First-principles data

Compound; Symmetry; Case; Functional; CQ(¹¹⁵In) [MHz]; ∫(ρ↑ − ρ↓) dV over the atom's Voronoi cell [electrons]
bixbyite In2O3; Ia-3; Mo on In's site next to interstitial F, charge 0, spin 1, on the In site with 6 O at a mean 2.19 Å, about C1 symmetry, nucleus: In with 6 O at 2.17 to 2.22 Å, 3.39 Å from the atom with the most spin; r2SCAN on HSE06 geometries; 155; 0.010